{"formula": "Na2CdSiSe3S", "sg": "Cm", "xc": "r2SCAN", "volume [Å³/atom]": 23.2}